Calculated properties

compound & space group & case & theory & remark & result \\
\hline
monoclinic Sr$_{2}$IrAl$_{2}$ & No. 12 & - & GAM & doubtful: it relaxed to a cell whose proportions differ from the given one's by over 8% & density of states within about 0.2 eV of the Fermi level 0.587 states/eV per atom \\
rhombohedral V$_{3}$Cr$_{3}$Ge$_{2}$ & No. 155 & +1.6% (0001) biaxial strain, out-of-plane dimension fixed & DFT (r2SCAN) & - & density of states within about 0.2 eV of the Fermi level 0.501 states/eV per atom; energy relative to the unstrained cell 9.902 meV/atom; mean in-plane stress, positive in tension 7.917 GPa \\
Sc6RuSe2 & P-62m & at 3 GPa & DFT (r2SCAN) & - & density of states within about 0.2 eV of the Fermi level 0.889 states/eV per atom \\
RhPdO2 & R-3m & -0.8% uniaxial strain along [0001] & SOGGA & - & density of states within about 0.2 eV of the Fermi level 0.160 states/eV per atom; mean Fermi velocity 5.473 10⁵ m/s; energy relative to the unstrained cell 0.671 meV/atom; uniaxial stress, positive in tension -2.298 GPa \\
tetragonal URuSn$_{5}$ & No. 123 & - & LDA (VWN) & - & density of states within about 0.2 eV of the Fermi level 1.493 states/eV per atom; spin polarisation near the Fermi level 64.25 %; largest spin moment on one atom 2.030 μB \\
tetragonal Ta$_{5}$WCr$_{4}$ & No. 123 & - & DFT-PBEsol & - & density of states within about 0.2 eV of the Fermi level 0.969 states/eV per atom; shear modulus (Hill average) 65.90 GPa; Young's modulus (Hill average) 181.1 GPa; elastic constant C11 382.3 GPa; elastic constant C12 166.7 GPa; elastic constant C13 168.8 GPa \\
tetragonal Sc$_{3}$Ni$_{2}$Ag & No. 123 & - & DFT-PBEsol & - & density of states within about 0.2 eV of the Fermi level 0.717 states/eV per atom; shear modulus (Hill average) 41.85 GPa; Young's modulus (Hill average) 111.2 GPa; elastic constant C11 157.1 GPa; elastic constant C12 85.35 GPa; elastic constant C13 82.56 GPa \\
tetragonal MnIr$_{2}$Al$_{3}$ & No. 123 & -2.4% isotropic strain within the (110) plane & DFT-PBEsol & - & density of states within about 0.2 eV of the Fermi level 0.431 states/eV per atom; spin polarisation near the Fermi level -70.54 %; largest spin moment on one atom 1.451 μB; energy relative to the unstrained cell 20.38 meV/atom; mean in-plane stress, positive in tension -10.96 GPa \\
orthorhombic TiNi$_{3}$ & No. 59 & - & hybrid DFT (HSE06) & - & density of states within about 0.2 eV of the Fermi level 0.263 states/eV per atom \\
tetragonal CdNbPt$_{2}$ & No. 123 & - & DFT (r2SCAN) & - & density of states within about 0.2 eV of the Fermi level 0.389 states/eV per atom; mean Fermi velocity 6.450 10⁵ m/s \\
hexagonal Pt$_{2}$Al$_{3}$ & No. 194 & at a pressure of 6 GPa & WC & - & density of states within about 0.2 eV of the Fermi level 0.397 states/eV per atom \\
tetragonal IrPtAg$_{3}$Al$_{5}$ & No. 99 & - & HSEsol & - & density of states within about 0.2 eV of the Fermi level 0.235 states/eV per atom \\